Computed values

We ran DFT (PBEsol) on GaInO3 (R32) (under biaxial strain of -2.25% in the (0001) plane) (remark: doubtful) and found that its harmonic mean of the directional hole effective masses is 2.334 m_0.
We ran PET-MAD-S 1.6 (machine-learned potential) on Pt4YLaSi4 (P4mm) and found that its lowest zone-center optical phonon frequency (negative if imaginary) is 60.71 cm⁻¹.
When a 2D sheet of PtSe2 (platinum diselenide) (in-plane uniaxial ε = +2.4%, ⊥ shortest lattice translation) is calculated with DFT (PBEsol), the calculated E_gap is 1.27 eV.
When tetragonal PbTiO3 (P4mm) is calculated with DFT (PBEsol), the static k value is 77.7. In the lab, it shows a static permittivity of 200 (perovskite, approximate value).
When SnGe11 (P3m1) is calculated with DFT (PBE), the enthalpy of formation is 0.04 eV/atom.
We ran rigid-ion Morse (force field) on Ti3SrBa2O9 (Cmmm) (under biaxial strain of +3% in the (001) plane) and found that its energy relative to the unstrained structure is 14.26 meV/atom and its mean in-plane stress σ∥ (positive = tensile) is 5.812 GPa.
We ran DFT (PBEsol) on Rh2O3(II)-type indium(III) oxide ([001] axis strained uniaxially by -3.6%) and found that its longest In bond length in the first coordination shell is 2.329 Å and its average transverse strain is 1.206 %.
We ran optB88-vdW on CrS2 (P-3m1) and found that its calculated E_gap is 0.00 eV.
When rock-salt palladium hydride (under biaxial strain of +0.8% in the (001) plane) is calculated with WC, the density of electronic states g(E) within roughly 0.2 eV on either side of the Fermi level is 0.236 states/eV per atom, the mean Fermi speed is 7.677 10⁵ m/s, the energy relative to the unstrained structure is 0.428 meV/atom and the mean in-plane stress σ∥ (positive = tensile) is 0.967 GPa.
When NiN6H12O4 (C2/m) is calculated with r2SCAN+rVV10, the average volume per atom is 7.8 Å³ per atom.
We ran DFT (PBEsol) on ZrHf2GeO8 (Cm) (remark: doubtful) and found that its harmonic mean of the directional hole effective masses is 5.021 m_0.
We ran PET-OMat-S (machine-learned potential) on YKSi2O6 (P4/mmm) (under an applied pressure of 4 GPa) and found that its G_Hill is 155.0 GPa, its VRH-averaged elastic modulus E is 379.4 GPa, its elastic tensor component C11 is 349.0 GPa, its elastic tensor component C12 is 156.2 GPa, its elastic tensor component C13 is 169.7 GPa and its elastic tensor component C33 is 376.7 GPa.